{"compound": "Bi4AgPd3Sr2", "space_group": "P-4m2", "system": "neutral strontium vacancy (VSr), 30-atom cell, from the pure elements", "method": "DFT (PBEsol)", "formation energy [eV]": 3.3}
{"compound": "NiNa2KO2", "space_group": "I4/mmm", "system": "neutral potassium vacancy (VK), 30-atom cell", "method": "r2SCAN meta-GGA", "remark": "doubtful: the average over energy may be far from the value at the Fermi level itself, and can even change the other way", "density of states within about 0.4 eV of the Fermi level [states/eV per atom]": 0.280, "spin polarisation near the Fermi level [%]": -98.79}